DFT results

At the DFT (r2SCAN) level, the β-Ga₂O₃ (001) twin boundary (remark: not checked against measurements) shows an excess energy of the grain boundary per unit area of 0.843 J m-2 and a grain boundary excess volume per unit area of 1.84 angstrom.